Simulation summary

hexagonal AgBa5Sb3 (P6_3/mcm) by r2SCAN → density 5.38 g/cc, energy relative to competing phases 21 meV per atom, cohesive energy per atom 3.41 eV/atom
CoSO4 (I-4) by r2SCAN+U → density 2.80 g/cc, energy relative to competing phases 49 meV per atom; vs expt.: CoSO4 (phase not stated): density 3.71 g/cm³ (298 K, relative to water at 25 C)
cinnabar (mercury sulfide) by r2SCAN+rVV10 → density 8.11 g/cc, cohesive energy per atom 2.15 eV/atom; vs expt.: density 8.18 g/cm³ (cinnabar, typical value for natural mineral); HgS (phase not stated): cohesive energy 2.04 eV per atom (298 K)
tetragonal As4CaNi4 (P4/mmm) by r2SCAN+rVV10 → density 6.17 g/cc, energy relative to competing phases 116 meV per atom, cohesive energy per atom 4.22 eV/atom, electronic density of states at the Fermi level N(E_F) 0.61 per eV per atom
NaFe2F6 (Pc) by r2SCAN+U → density 3.59 g/cc, energy relative to competing phases 16 meV per atom
tetragonal La2PbPd2 (P4/mbm) by r2SCAN → density 9.16 g/cc, energy relative to competing phases -41 meV per atom, cohesive energy per atom 4.68 eV/atom, electronic density of states at the Fermi level N(E_F) 0.52 per eV per atom
rhombohedral BPt7Rh2 (R3m) by r2SCAN → density 18.55 g/cc, cohesive energy per atom 5.78 eV/atom, electronic density of states at the Fermi level N(E_F) 1.47 per eV per atom
Na6MgSeS3 (Cmc21) by r2SCAN → density 2.23 g/cc, energy relative to competing phases 7 meV per atom, cohesive energy per atom 3.12 eV/atom